compound  symmetry  system  method  remark  result
barium ruthenium nickel oxide Ba3Ru2NiO9  P-3m1  Mn dopant on a Ru site (MnRu), 1-in-4 replacement  r²SCAN  not the ground state  density of states within about 0.4 eV of the Fermi energy 0.297 states/eV per atom; DOS spin polarization near E_F 80.35 %; total spin magnetic moment of the cell 15 μB; highest spin magnetic moment among all atomic sites 2.862 μB
sodium titanium fluoride Na2TiF6  P-31m  -  SevenNet-0 (machine-learned potential)  -  incompressibility 40 GPa